Computed values

Within DFT (LDA), ScKTe$_{2}$ in P-42$_{1}$m, #113 is found to have a hole effective mass m$_{h}$* harmonically averaged over directions of 0.604 m0.
Within DFT-r2SCAN, KLiTlTaSe$_{4}$ in I222, #23 is found to have a hole effective mass m$_{h}$* harmonically averaged over directions of 1.079 m0.
Within rVV10, Ca2O2BrCl in C2/m (remark: doubtful) is found to have a hole effective mass m$_{h}$* harmonically averaged over directions of 2.464 m0.
Within TASK, YCuOTe in P4/nmm, #129 (remark: doubtful) is found to have a hole effective mass m$_{h}$* harmonically averaged over directions of 0.531 m0.
Within DFT (LDA), Rb$_{2}$PdH$_{2}$ in I4/mmm, #139 is found to have a hole effective mass m$_{h}$* harmonically averaged over directions of 2.167 m0.
Within DFT-r2SCAN, Mg$_{2}$CdZnS$_{4}$ in P3m1, #156 is found to have a hole effective mass m$_{h}$* harmonically averaged over directions of 0.644 m0.
Cs2CaI2Cl2 in I4/mmm was studied in DFT (LDA), where its hole effective mass m$_{h}$* harmonically averaged over directions equals 1.228 m0 and its Γ-point frequency of the computational cell's topmost phonon branch equals 275.0 1/cm.
Within DFT-r2SCAN, Tl2PtBr5Cl in I4mm (remark: doubtful) is found to have a hole effective mass m$_{h}$* harmonically averaged over directions of 1.149 m0.
Cd$_{5}$SSe$_{3}$Te in R3m, #160 was studied in DFT-r2SCAN, where its hole effective mass m$_{h}$* harmonically averaged over directions equals 0.290 m0.
CaAl$_{2}$C$_{2}$ in P-3m1, #164 was studied in LAK, where its hole effective mass m$_{h}$* harmonically averaged over directions equals 0.486 m0.
YTlSe$_{3}$ in R3m, #160 was studied in HLE16, where its hole effective mass m$_{h}$* harmonically averaged over directions equals 0.640 m0.
In$_{2}$GaAl$_{2}$N$_{5}$ in R3m, #160 was studied in DFT-r2SCAN, where its hole effective mass m$_{h}$* harmonically averaged over directions equals 0.446 m0.